Computed values

Task: estimate the r2SCAN+rVV10 result for SrHfO3 [Pnma] (no spin).
Answer: volume 13.5 Å³ per atom

Task: estimate the BEEF-vdW, on RPBE's structures result for the monoclinic Hf-Bi compound Hf<sub>2</sub>Bi(001) surface [C2/m, monoclinic].
Answer: adsorption energy of H by BEEF-vdW -0.75 eV, adsorption energy of Cl by BEEF-vdW -1.93 eV and adsorption energy of H less that of Cl by BEEF-vdW 1.18 eV

Task: estimate the r2SCAN meta-GGA result for the (114) facet of tetragonal nickel copper germanide (Ni<sub>12</sub>CuGe<sub>3</sub>) [P4/mmm, tetragonal].
Answer: surface energy 1.79 J/m²

Q: What does r2SCAN meta-GGA give for the (0001) surface of Sc5Pb3 [P63/mcm]?
A: The surface energy is 0.99 J/m².

Task: estimate the r2SCAN+rVV10 result for tetragonal La-Ru compound La<sub>4</sub>Ru [I4<sub>1</sub>/amd, tetragonal].
Answer: volume 33.7 Å³ per atom

Q: What does r2SCAN meta-GGA give for the (001) facet of tetragonal magnesium zirconium nitride (MgZr<sub>4</sub>N<sub>5</sub>) [I4/m, tetragonal]?
A: The adsorption energy of whole NH3 in r2SCAN is -0.73 eV.

Q: What does r2SCAN meta-GGA give for trigonal Rb-Au-Sn compound Rb<sub>2</sub>Au<sub>12</sub>Sn<sub>7</sub> [P-3, trigonal]?
A: The shear modulus is 16 GPa and the Young's modulus is 45 GPa.

Task: estimate the DFT (PBEsol) result for tetragonal Ti-Ru-Hg compound Ti<sub>4</sub>RuHg [P4/mmm, tetragonal].
Answer: bulk modulus 146 GPa

Q: What does r2SCAN meta-GGA give for hexagonal Zr-Co-In compound Zr<sub>6</sub>CoIn<sub>2</sub> [P-62m, hexagonal]?
A: The bulk modulus is 105 GPa.

Task: estimate the r2SCAN meta-GGA result for Ba2Zr3WF20 [P1].
Answer: volume 15.2 Å³ per atom

Task: estimate the r2SCAN+rVV10 result for the tetragonal HfCuSiAs(102) surface [P4/nmm, tetragonal].
Answer: surface energy 1.61 J/m²

Task: estimate the r2SCAN meta-GGA result for tetragonal copper zinc aluminum selenide (CuZn<sub>2</sub>AlSe<sub>4</sub>) [I-42m, tetragonal].
Answer: bulk modulus 68 GPa

Q: What does HSE06 hybrid DFT give for tetragonal tricadmium silicate [P4/nmm, tetragonal]?
A: The net magnetic moment is 0.00 μB per atom.

Q: What does r2SCAN+rVV10 give for monoclinic AsS<sub>2</sub> [C2, monoclinic]?
A: The shear modulus is 10 GPa and the Young's modulus is 26 GPa.

Q: What does r2SCAN+U give for monoclinic Na<sub>6</sub>Ni<sub>3</sub>MnSb<sub>2</sub>O<sub>12</sub> [P2, monoclinic]?
A: The shear modulus is 71 GPa and the Young's modulus is 176 GPa.

Q: What does r2SCAN meta-GGA give for the orthorhombic Y-Fe-Ga compound YFe<sub>6</sub>Ga<sub>6</sub>(101) surface [Immm, orthorhombic]?
A: The surface energy is 1.65 J/m².

Task: estimate the HSE06+D3 result for tetragonal Ag<sub>3</sub>SbSe<sub>4</sub> [I-42m, tetragonal].
Answer: calculated band gap 0.64 eV

Q: What does r2SCAN+D4 give for ZrSiTe [P4/nmm]?
A: The net magnetic moment is 0.00 μB per atom.

Task: estimate the r2SCAN meta-GGA result for the (101) surface of SrBe8Cd7Si16As32 [I-4] (remark: may be polar).
Answer: surface energy 0.76 J/m²

Q: What does r2SCAN+rVV10 give for rhombohedral potassium holmium telluride (KHoTe<sub>2</sub>) [R-3m, rhombohedral]?
A: The formation energy is -1.65 eV per atom.

Q: What does r2SCAN meta-GGA give for monoclinic Bi<sub>3</sub>SbS<sub>6</sub> [P2<sub>1</sub>/m, monoclinic]?
A: The formation energy is -0.40 eV per atom.

Q: What does HSE06 hybrid DFT give for BaPo [Fm-3m]?
A: The calculated least direct gap is 2.54 eV.

Task: estimate the r2SCAN+rVV10 result for monoclinic lanthanum orthoantimonate [P2<sub>1</sub>/c, monoclinic].
Answer: density 6.18 g/cm³, energy above competing phases -35 meV/atom and cohesive energy 5.70 eV/atom

Task: estimate the r2SCAN+rVV10 result for tetragonal AgCuZnSiTe<sub>4</sub> [I-4, tetragonal].
Answer: shear modulus 21 GPa and Young's modulus 57 GPa